DFT results

| Crystal | Symmetry | Method | Modulus of rigidity [GPa] | Young's modulus [GPa] |
|---|---|---|---|---|
| BiCoTe | P213, no. 198 | r²SCAN+rVV10 | 68 | 165 |